CCSD(T)//ωB97X-D3(BJ) predicts that the gas-phase dissociative electron attachment e⁻ + EtPO3H2 → CH2P(O)(OH)2⁻ + CH3 (parent molecule: ethylphosphonic acid) (remark: not checked against measurements) has a thermochemical threshold energy at 0 K of 1.96 eV.